{"formula": "SnSi₃O₈", "sg": "P3", "xc": "SevenNet-l3i5 (machine-learned potential)", "formation energy [eV per atom]": -2.40}
{"formula": "LiAgH₂", "sg": "Pmn2₁", "xc": "LDA", "formation energy [eV per atom]": -0.29}
{"formula": "Cd2SeTe", "sg": "P4/nmm", "case": "started as P4/nmm", "xc": "LDA", "remark": "doubtful: it includes the strain energy of another functional's geometry", "formation energy [eV per atom]": -0.31}
{"formula": "Pb₂HfTiO₆", "sg": "P4mm", "xc": "PBE", "formation energy [eV per atom]": -2.46}
{"formula": "In₂AlGaN₄", "sg": "Pm", "xc": "SevenNet-l3i5 (machine-learned potential)", "formation energy [eV per atom]": -0.38}
{"formula": "alpha-Ge₃N₄", "xc": "r²SCAN", "remark": "doubtful: it includes the strain energy of another functional's geometry", "formation energy [eV per atom]": -0.17, "lab value": "Ge3N4 (phase not stated): formation enthalpy -61.9 kJ/mol (298 K)"}
{"formula": "GeSiCSn", "sg": "Pmn2₁", "xc": "PBEsol", "formation energy [eV per atom]": 0.18}
{"formula": "In₅Al₂As₅Sb₂", "sg": "R3m", "xc": "PET-OMat-S (machine-learned potential)", "formation energy [eV per atom]": -0.22}
{"formula": "HgPbSTe", "sg": "R3m", "xc": "PBEsol", "formation energy [eV per atom]": -0.20}
{"formula": "Sn₃GeO₄", "sg": "Cm", "xc": "r²SCAN", "remark": "doubtful: it includes the strain energy of another functional's geometry", "formation energy [eV per atom]": -1.18}
{"formula": "Sn₄CdSTe₄", "sg": "R3m", "xc": "PBE+SOC", "remark": "doubtful: it includes the strain energy of another functional's geometry", "formation energy [eV per atom]": -0.33}
{"formula": "PtO₈ICl", "sg": "R3", "xc": "LDA", "remark": "doubtful: it includes the strain energy of another functional's geometry", "formation energy [eV per atom]": -0.14}
{"formula": "Ga₂SeS", "sg": "P6̄m2", "case": "P6̄m2 ordering, 0% unlike pairs", "xc": "optB88-vdW", "remark": "doubtful: it includes the strain energy of another functional's geometry", "formation energy [eV per atom]": -0.70}
{"formula": "Ti₂CrCN₂", "sg": "P3̄m1", "xc": "PBE", "formation energy [eV per atom]": -1.04}
{"formula": "WRh", "sg": "P4/mmm", "xc": "PET-MAD-S 1.6 (machine-learned potential)", "formation energy [eV per atom]": -0.13}
{"formula": "MnZnSn₂O₆", "sg": "R3", "xc": "PBE", "formation energy [eV per atom]": -1.51}
{"formula": "Ta₂NbPO₁₀", "sg": "Pmm2", "xc": "r²SCAN", "remark": "doubtful: it includes the strain energy of another functional's geometry", "formation energy [eV per atom]": -2.54}
{"formula": "PbSn4S5", "sg": "I4/mmm", "xc": "MACE-MPA-0 (machine-learned potential)", "formation energy [eV per atom]": -0.43}
{"formula": "Mg₄ZrSnO₈", "sg": "F4̄3m", "xc": "MACE-MPA-0 (machine-learned potential)", "formation energy [eV per atom]": -2.72}
{"formula": "Pb₃TiF₁₀", "sg": "Pmmm", "xc": "PET-MAD-S 1.6 (machine-learned potential)", "formation energy [eV per atom]": -2.86}
{"formula": "Ti₂Al₃C₄", "sg": "P6₃/mmc", "xc": "r²SCAN", "formation energy [eV per atom]": -0.59}
{"formula": "MgRuAs₂", "sg": "R3m", "xc": "PET-OMat-S (machine-learned potential)", "formation energy [eV per atom]": 0.06}
{"formula": "Pb₂LaNbO₆", "sg": "Pmm2", "xc": "MACE-MPA-0 (machine-learned potential)", "remark": "doubtful: it includes the strain energy of another functional's geometry", "formation energy [eV per atom]": -2.31}
{"formula": "La₂TiScO₆", "sg": "P4/mmm", "xc": "SevenNet-0 (machine-learned potential)", "formation energy [eV per atom]": -3.30}